DFT results

Ti4Fe4La8P3N12S (space group P4mm, no. 99) by r2SCAN meta-GGA => total magnetic moment per atom 0.00 μB/atom
ThCr2Si2-type BaRu2As2 (space group I4/mmm) by the RPA on formation and cohesion (on r²SCAN's orbitals) (remark: from grey As) => energy of formation from the elements within the RPA -0.73 eV atom⁻¹
Ga2HgS2 (space group P-3m1, no. 164) by r²SCAN+rVV10 => formation enthalpy -0.61 eV atom⁻¹
Fe7MoY4Si8 (space group C2, no. 5) by r2SCAN meta-GGA => calculated density 5.58 g cm⁻³, E_hull (compound itself excluded from the hull) 22 meV atom⁻¹, cohesive energy (E_coh) 5.17 eV atom⁻¹, density of states at the Fermi level 0.31 per eV per atom